DFT results

Task: estimate the a collision-limit estimate on r2SCAN-D4//PBE0-D3(BJ) result for the gas-phase reaction GaH2I → GaHI + H (remark: not checked against measurements).
Answer: log10 of the upper-bound first-order rate constant (s⁻¹) in the high-pressure limit at 200 °C -17.2, log10 of the upper-bound first-order rate constant (s⁻¹) in the high-pressure limit at 300 °C -11.3 and log10 of the upper-bound first-order rate constant (s⁻¹) in the high-pressure limit at 400 °C -7.1

Q: What does a collision-limit estimate on r2SCAN-D4//PBE0-D3(BJ) give for the gas-phase reaction Li(OAc) → Li + OAc (remark: not checked against measurements)?
A: The log10 of the upper-bound first-order rate constant (s⁻¹) in the high-pressure limit at 200 °C is -34.8, the log10 of the upper-bound first-order rate constant (s⁻¹) in the high-pressure limit at 300 °C is -25.8 and the log10 of the upper-bound first-order rate constant (s⁻¹) in the high-pressure limit at 400 °C is -19.5.